We ran r2SCAN meta-GGA on a Si dangling bond (backed by three N) near the interface of SiO2 on Si3N4 (model 2) (5.4 Å into the amorphous Si3N4 from interface 1) (remark: one site in one model; shallow levels aren't counted; the defect moves or rebonds away from this site) and found that its most stable defect charge state with the Fermi energy at the amorphous Si₃N₄ valence-band edge is 1 e and its most stable charge state when EF lies at the CBM of a-Si₃N₄ is -1 e.